Simulation summary

Calculations on a Ga interstitial (Ga_i) in CaGa2O4 [Pna2_1] with DD-RSH-CAM (remark: further charges may be stable) yield a (+/3+) thermodynamic transition level above the valence band edge of 4.86 eV, a (+/3+) thermodynamic transition level below the conduction band edge of 1.89 eV, a (0/+) thermodynamic transition level above the valence band edge of 6.71 eV and a (0/+) thermodynamic transition level below the conduction band edge of 0.04 eV.

Calculations on F on O's site in beta-Sr2SiO4 [P21/c] (site 4e at 0.29 0.0 0.57) with DFT-HSE06 yield a (−/+) thermodynamic transition level above the valence band edge of 5.19 eV and a (−/+) thermodynamic transition level below the conduction band edge of 1.14 eV.

Calculations on a P-on-Cd antisite (PCd) in CdSnP2 chalcopyrite with DFT-HSE06 yield a (2+/3+) thermodynamic transition level above the valence band edge of 0.14 eV, a (2+/3+) thermodynamic transition level below the conduction band edge of 1.06 eV, a (+/2+) thermodynamic transition level above the valence band edge of 0.32 eV, a (+/2+) thermodynamic transition level below the conduction band edge of 0.88 eV, a (0/+) thermodynamic transition level above the valence band edge of 1.16 eV and a (0/+) thermodynamic transition level below the conduction band edge of 0.04 eV.

With r²SCAN with HSE06 band edges, we obtain for substitutional C on the O site (CO) in Ba3Nb2O2(PO4)4 [P-1] (Wyckoff position 2i (0.05, 0.19, 0.22)) (remark: further charges may be stable) a (2−/−) thermodynamic transition level above the valence band edge of 3.79 eV and a (2−/−) thermodynamic transition level below the conduction band edge of 1.11 eV.

With r²SCAN with HSE06 band edges, we obtain for Cl on O's site in ZrO2 [P42/nmc] (remark: further charges may be stable) a (0/+) thermodynamic transition level above the valence band edge of 5.18 eV and a (0/+) thermodynamic transition level below the conduction band edge of 0.52 eV.

With DFT-HSE06, we obtain for F on S's site in InGeS3 [P-31m] a (−/+) thermodynamic transition level above the valence band edge of 1.09 eV and a (−/+) thermodynamic transition level below the conduction band edge of 0.82 eV.

Calculations on the N–Al complex (NO–AlGa) in InGaZnO4 [P2/m] (ordered alloy structure) with PBE0 yield a (0/2+) thermodynamic transition level above the valence band edge of 1.48 eV and a (−/0) thermodynamic transition level above the valence band edge of 2.63 eV.

Calculations on As on Si's site in gamma-Ca2SiO4 [Pnma] with r²SCAN with HSE06 band edges yield a (−/+) thermodynamic transition level above the valence band edge of 3.88 eV and a (−/+) thermodynamic transition level below the conduction band edge of 2.05 eV.

Calculations on substitutional Si on the Ga site (SiGa) in hexagonal InGaO3 with r²SCAN with HSE06 band edges yield a (0/+) thermodynamic transition level above the valence band edge of 3.25 eV and a (0/+) thermodynamic transition level below the conduction band edge of 0.02 eV.

With r²SCAN with HSE06 band edges, we obtain for an In vacancy defect (VIn) in SrLaInO4 [Pca2_1] (remark: further charges may be stable) a (2−/+) thermodynamic transition level above the valence band edge of 1.12 eV, a (2−/+) thermodynamic transition level below the conduction band edge of 3.18 eV, a (3−/2−) thermodynamic transition level above the valence band edge of 1.51 eV and a (3−/2−) thermodynamic transition level below the conduction band edge of 2.80 eV.

Calculations on substitutional Li on the Zn site (LiZn) in CaZnSi2O6 clinopyroxene with DD-RSH-CAM (remark: further charges may be stable) yield a (−/0) thermodynamic transition level above the valence band edge of 2.39 eV and a (−/0) thermodynamic transition level below the conduction band edge of 5.93 eV.

With r²SCAN with HSE06 band edges, we obtain for Gd on Bi's site in BiScO4 [Cmmm] (remark: 4f levels left out) a (2−/−) thermodynamic transition level above the valence band edge of 0.78 eV and a (2−/−) thermodynamic transition level below the conduction band edge of 0.97 eV.